Computed values

HfTa4Si3 (I4/mcm), (101) surface, 11.3 Å film / PBEsol / electron work function: 4.2 eV
Ge4Ir(001) (Ccce), 11.4 Å thick / r2SCAN / electron work function: 4.5 eV
AlMoTaTi(110) (P4mm), 4.6 Å thick / r2SCAN+SOC / electron work function: 4.9 eV
AsPt2SnSr(010) (P21/m), 6.7 Å thick / PBEsol / electron work function: 3.9 eV
MgZn2-type Ag2K(10-10), 14.9 Å thick / r2SCAN+D3(BJ)-ATM / electron work function: 2.3 eV
MgSrZn(11-20) (P-6m2), 12.0 Å thick / LDA / electron work function: 3.2 eV
CoTa8(110) (I4/mmm), 13.5 Å thick / HISS / electron work function: 5.1 eV
Al4CuPdY2(010) (Amm2), 6.4 Å thick / HSE06 / electron work function: 4.0 eV
SSe3SnV (Pm), two-dimensional structure, 1-layer-thick film / r2SCAN+D3(BJ) / electron work function: 5.8 eV
AuCuIn, (001)-oriented film, thickness: approx. 14 Å, indexing: ordered cell, substitution: Pd for outermost In / PBEsol / electron work function: 5.2 eV
NbWB (Cmcm), (100) surface, 4.9 Å film / HSE06 / electron work function: 4.0 eV
MnTa(110) (Pm-3m), 6.4 Å thick / r2SCAN+SOC / electron work function: 4.7 eV
Al4Co2Ru3Ta(010) (Amm2), 4.2 Å thick / HSE06 (remark: doubtful) / electron work function: 4.5 eV
Ga2Ir2Ta2Zr(10-11) (R-3m), 3.7 Å thick / PBEsol / electron work function: 4.7 eV
B6CrHf2(10-10) (P6/mmm), 4.6 Å thick / PBEsol / electron work function: 4.4 eV
Al2Cu(010) (P21/m), 5.6 Å thick / BEEF-vdW / electron work function: 4.5 eV